{"formula": "La₆LuSc", "sg": "#25", "case": "m/n superlattice, m = 3, n = 3", "xc": "PBEsol", "formation energy [eV per atom]": 0.06}